crystal & case & functional & remark & result \\
\hline
five-coordinate site of α-AlF$_3$(01-12) & reaction Al(tfac)* + 2 F* → Al vacancy + AlF2(tfac)(g) (tfac = trifluoroacetylacetonate) at a top Al atom (originally bonded to 5 F), A = 1.92 nm² per surface cell & RPBE//r2SCAN+rVV10 & not checked against measurements & desorption energy of the etch product 2.37 eV \\
a-InGaZnO (In:Ga:Zn = 2:1:3) & O atom (bonded to 2 In and 2 Zn; 2.88 Å from the defect) at an O vacancy (charge 0; the missing O was bonded to 3 In and 1 Zn; nearest metals In at 2.2 Å, In at 2.3 Å, Zn at 2.4 Å, Zn at 3.2 Å and Zn at 3.2 Å) & r2SCAN meta-GGA & not checked against measurements; a learned potential made the glass; it may ionize in a larger cell; includes a lasting rearrangement of the glass; with the core hole its sign may differ & initial-state O 1s binding-energy shift (relative to its element's mean in the defect-free film) 0.71 eV; initial-state O 1s binding-energy shift (relative to the same atom without the defect) 0.14 eV \\
single Cu adatom at a close-packed step of Nb(110) & - & r2SCAN+rVV10 & this method missed its lab check on barriers; the program warned about an electronic state; the slab's magnetism may be an artefact & hopping barrier on the upper terrace 0.287 eV; hopping barrier along the step's foot 0.343 eV; barrier for descending the step by a hop, from its upper edge 0.649 eV; barrier for descending the step by exchange, from its upper edge 0.708 eV \\
α-quartz SiO$_2$(0001) with a geminal silanol density of 9.7 nm⁻² & O atom (in a molecule with no bond to the surface; bonded to C; accepting 2 H bonds from O) of intact adsorbed acetic acid, adsorbate coverage of 0.70 per nm² & HSE06 ΔSCF on r2SCAN+rVV10 geometries & its lab check passed, but had no case like this & core-level O 1s binding energy (from the vacuum level of the adsorbate-free surface, calibrated to one measured line) 538.60 eV; core-level O 1s binding-energy shift (relative to the substrate's own line) 0.62 eV \\
near-interface Ga vacancy, SiO$_2$ on the polar faces of Al$_{0.25}$Ga$_{0.75}$N & 3.9 Å into the Al0.25Ga0.75N from interface 2, the N face, (000-1), of Al0.25Ga0.75N against SiO2, at a site bonded to 4 N, Fermi level at the VBM of Al0.25Ga0.75N, against α-Ga & HSE06 hybrid DFT & one site in one model; not converged with the cell's size; an unsure charge correction; a hybrid's energy for a metal is a doubtful reference; not checked against measurements & formation energy (charge -2) 10.95 eV; formation energy (charge -3) 13.16 eV \\
amorphous Al$_2$O$_3$ with 7.2 OH groups/nm² & Zr atom (bonded to 4 N, and to O of the surface) of intact adsorbed Zr(NEtMe)4, adsorbate coverage of 0.45 per nm² & PBEsol ΔSCF on r2SCAN+rVV10 geometries & its lab check passed, but had no case like this; one small patch, and a learned potential made the glass; the surface is metastable, as it has a lower form; its calibration, in a metal, may not carry over; at best metastable, as a reacted form is lower; a bond of the surface opens; less sure for a transition metal in a compound & core-level Zr 3d5/2 binding energy (from the vacuum level of the adsorbate-free surface, calibrated to one measured line) 185.60 eV \\
Ir(acac)(CO)$_2$* → Ir(CH$_3$C(O)CC(CH$_3$)O)(CO)$_2$* + H* on Ir(111) with 7.4 preadsorbed O atoms per nm² & 1.61 nm² cell, acac: acetylacetonate & RPBE//rev-vdW-DF2 & the barrier may be far too high, as the path may not begin at the reactant's lowest pose; the reactant is unbound in this method, so this means little & activation barrier from the adsorbed reactant 2.23 eV \\
a-InGaZnO (In:Ga:Zn = 4:1:1) & O atom (bonded to 2 In, 1 Ga and 1 Zn; 3.72 Å from the defect) at an O vacancy holding two H (charge +2; as one H on metal and a hydroxyl; the missing O was bonded to 3 In and 1 Zn; nearest metals In at 2.1 Å, In at 2.3 Å, Zn at 2.3 Å, In at 2.6 Å and Ga at 3.3 Å) & r2SCAN meta-GGA & such values missed their lab check; a learned potential made the glass & quadrupole coupling C_Q of ¹⁷O 1.92 MHz; field-gradient asymmetry η 0.47 \\